Calculations on VW₃ (space group Cmcm) (same cell size and shape as Nb₃V) with PBEsol yield an electrical resistivity at 300 K of 6.5 micro-ohm cm.

Calculations on NiPtNb₂ (space group I4/mmm) with r2SCAN yield an electrical resistivity at 300 K of 13.0 micro-ohm cm.

Calculations on LiCu2Ge (space group Fm-3m) with r2SCAN yield an electrical resistivity at 300 K of 7.1 micro-ohm cm.

With PBEsol, we obtain for PdNb₃ (space group Cmmm) an electrical resistivity at 300 K of 17.9 micro-ohm cm.

With r2SCAN, we obtain for Mg3Rh4Al (space group P4/mmm) an electrical resistivity at 300 K of 4.8 micro-ohm cm.

With PBEsol, we obtain for ordered Mg₀.₅Zn₀.₅Sr (space group Fm-3m) an electrical resistivity at 300 K of 32.8 micro-ohm cm.

Calculations on Al₃PdRu₂ (space group Cmmm) with PBEsol yield an electrical resistivity at 300 K of 4.6 micro-ohm cm.

With r2SCAN, we obtain for MoB₂ (space group Pmmn) an electrical resistivity at 300 K of 13.4 micro-ohm cm. In experiments on MoB2 (phase not stated), the resistivity is 45 μΩ cm (293 K).

With PBEsol, we obtain for W₃HfTa₂ (space group Cmmm) an electrical resistivity at 300 K of 14.0 micro-ohm cm.

With r2SCAN, we obtain for YLaGeSe (space group R3m) (remark: doubtful) an electrical resistivity at 300 K of 67.4 micro-ohm cm.

With PBEsol, we obtain for PtRh (space group Pmmn) an electrical resistivity at 300 K of 8.5 micro-ohm cm.

Calculations on Al₃Ni₂Rh (space group P-3m1) with PBEsol yield an electrical resistivity at 300 K of 10.5 micro-ohm cm.

Calculations on Al₅NbTi₂ (space group Pmm2) with r2SCAN yield an electrical resistivity at 300 K of 18.7 micro-ohm cm.

With PBEsol, we obtain for ReB3 (space group R-3m) an electrical resistivity at 300 K of 47.9 micro-ohm cm.

Calculations on TaGeSi (space group Cmmm) with PBEsol yield an electrical resistivity at 300 K of 10.2 micro-ohm cm. Measurements on TaGeSi (P6222) find a resistivity of 60 μΩ cm (298 K).

Calculations on Al₃Rh₄Ti (space group P4/mmm) with PBEsol yield an electrical resistivity at 300 K of 18.8 micro-ohm cm.

Calculations on Ti₂Nb₂CN₃ (space group Pm) with PBEsol yield an electrical resistivity at 300 K of 60.5 micro-ohm cm.

With r2SCAN, we obtain for Sc₂Y₂Si₂N (space group I4/mmm) an electrical resistivity at 300 K of 107.7 micro-ohm cm.

Calculations on Zr2MoB6 (space group P6/mmm) with r2SCAN yield an electrical resistivity at 300 K of 21.3 micro-ohm cm.

With PBEsol, we obtain for NiRhScY (space group F-43m) an electrical resistivity at 300 K of 9.0 micro-ohm cm.

Calculations on HfNbCSn (space group P-6m2) with r2SCAN yield an electrical resistivity at 300 K of 40.5 micro-ohm cm.

With PBEsol, we obtain for La₂PSe (space group P4/mmm) an electrical resistivity at 300 K of 18.0 micro-ohm cm.

With PBEsol, we obtain for SrMgAg2 (space group R-3m) an electrical resistivity at 300 K of 8.3 micro-ohm cm.

With PBEsol, we obtain for PdBe₅ (space group F-43m) an electrical resistivity at 300 K of 26.1 micro-ohm cm.